Computed values

Within ωB97X-D3(BJ), gaseous Hf(OMe)3⁺ (singlet, cation of: trimethoxohafnium) is found to have an E_ZPE of 3.435 eV.
gaseous Fe(CO)4(OH2) (name: aquatetracarbonyliron) was studied in ωB97X-D3(BJ), where its E_ZPE equals 1.620 eV.
Within ωB97X-D3(BJ), gaseous GeEt2Cl2⁻ (doublet, anion of: dichlorodiethylgermane) is found to have an E_ZPE of 3.617 eV.
gaseous Rh(OH)2⁺ (singlet, cation of: dihydroxorhodium) was studied in ωB97X-D3(BJ) (remark: a ground state's spin is unsure), where its E_ZPE equals 0.760 eV, its minimum harmonic frequency ω_min equals 131 cm⁻¹ and its max. harmonic vib. freq. equals 3718 cm⁻¹.
Within ωB97X-D3(BJ), gaseous SH⁺ (triplet, cation of: sulfanyl radical) is found to have an E_ZPE of 0.161 eV and a harm. freq. of 2599 cm⁻¹.
gaseous SnH2(NMe2)2 (name: bis(dimethylamido)dihydridotin) was studied in ωB97X-D3(BJ), where its E_ZPE equals 4.845 eV.
Within ωB97X-D3(BJ), gaseous FeCl(CO)4⁺ (singlet, cation of: tetracarbonylchloroiron) (remark: a ground state's spin is unsure) is found to have an E_ZPE of 0.970 eV.
gaseous SiF4(thf) (name: tetrafluoro(tetrahydrofuran)silicon) was studied in ωB97X-D3(BJ), where its E_ZPE equals 3.615 eV.
gaseous P4⁺ (doublet, cation of: tetraphosphorus) was studied in ωB97X-D3(BJ), where its E_ZPE equals 0.170 eV.
Within ωB97X-D3(BJ), gaseous GaMe2(NHMe)⁺ (doublet, cation of: dimethyl(methylamido)gallium) is found to have an E_ZPE of 3.394 eV.
gaseous Ru(NMe2)2 (name: bis(dimethylamido)ruthenium) was studied in ωB97X-D3(BJ), where its E_ZPE equals 4.466 eV.
gaseous Hf(MeCp)2 (name: bis(methylcyclopentadienyl)hafnium) was studied in ωB97X-D3(BJ) (remark: a ground state's spin is unsure), where its E_ZPE equals 6.095 eV.
Within ωB97X-D3(BJ), gaseous GeMe(OMe)⁻ (doublet, anion of: methoxo(methyl)germanium) is found to have an E_ZPE of 2.066 eV.
gaseous Bi(OtBu) (name: (tert-butoxo)bismuth) was studied in ωB97X-D3(BJ), where its E_ZPE equals 3.415 eV.
Within ωB97X-D3(BJ), gaseous SiCl3(OCH2CF3) (name: trichloro(2,2,2-trifluoroethoxy)silane) is found to have an E_ZPE of 1.488 eV.
Within ωB97X-D3(BJ), gaseous SnH(NH2)3 (name: triamidohydridotin) is found to have an E_ZPE of 2.268 eV.
Within ωB97X-D3(BJ), gaseous SnI2⁺ (doublet, rearranged, cation of: tin diiodide) is found to have an E_ZPE of 0.031 eV.
Within ωB97X-D3(BJ), gaseous Hf(NMe2)3(OiPr)⁺ (doublet, cation of: tris(dimethylamido)(isopropoxo)hafnium) is found to have an E_ZPE of 9.354 eV.
gaseous Co(EtCp)2 (name: bis(ethylcyclopentadienyl)cobalt) was studied in ωB97X-D3(BJ), where its E_ZPE equals 7.699 eV.
gaseous PdOBr⁺ (triplet, cation of: bromooxopalladium) was studied in ωB97X-D3(BJ) (remark: a ground state's spin is unsure), where its E_ZPE equals 0.061 eV.
gaseous RuH(PF3)4 (name: hydridotetrakis(trifluorophosphine)ruthenium) was studied in ωB97X-D3(BJ), where its E_ZPE equals 1.399 eV.
Within ωB97X-D3(BJ), gaseous α-terpinene⁺ (doublet, cation of: 1-isopropyl-4-methyl-1,3-cyclohexadiene) is found to have an E_ZPE of 6.430 eV.
gaseous BHBr2 (name: dibromoborane) was studied in ωB97X-D3(BJ), where its E_ZPE equals 0.381 eV.
gaseous InMe(OEt) (name: ethoxo(methyl)indium) was studied in ωB97X-D3(BJ), where its E_ZPE equals 2.851 eV.